Calculated properties

With HSE06, we obtain for magnesium incorporated on the aluminum sublattice (MgAl) in rhombohedral lanthanum aluminium oxide (#167) (lowest-energy configuration for each charge state) (remark: rough, as the host's stress is far from linear; not checked against measurements) a pressure coefficient of the transition level's height above the valence band (+1/0) of -6 meV/GPa and a pressure coefficient of the transition level's depth below the conduction band (+1/0) of -3 meV/GPa.